DFT results

r2SCAN gives monoclinic BiCd$_4$O(BO$_3$)$_3$ (space group Cm, no. 8) a net magnetic moment μ of 0.0 Bohr magnetons per atom.